Calculated properties

At the HISS level, a thin film exposing the (11-20) face of ordered Mg0.5Hg0.5I (about 8 Å thick, orientation given in the ordered crystal's axes, with bromine in place of the outermost iodine) shows a calculated minimum direct energy gap of 2.522 eV.